## monoclinic radium strontium selenide Ra5SrSe6 [C2/m, #12]
r2SCAN+rVV10 results
mean Bader basin volume (Ra): 33.0 Å³
mean Bader basin volume (Sr): 21.2 Å³
mean Bader basin volume (Se): 44.7 Å³

## Sn2Se3S [Pmn21]
r2SCAN+rVV10 results
electron mass within layers: 0.33 m_e
electron density of states mass: 0.73 m_e
effective density of conduction states at 300 K: 1.6e+19 per cm³
distance to the next conduction band: 0.00 eV
hole mass: 0.72 m_e
hole mass within layers: 0.58 m_e

## triclinic O8Sb3Ta [P1, #1]
r2SCAN shifted to the HSE06 gap results
refractive index at long wavelengths: 2.19
electronic permittivity: 4.81
refractive index at 589 nm: 2.27
birefringence at long wavelengths: 0.107
birefringence at 589 nm: 0.124
Abbe number: 21

## Zr6PtBi2 [P-62m]
r2SCAN results
shear modulus: 58.7 GPa
Young's modulus: 151 GPa
Poisson ratio: 0.28
density: 9.40 g/cm³
hydrostatic bulk modulus: 116 GPa
universal anisotropy index: 0.17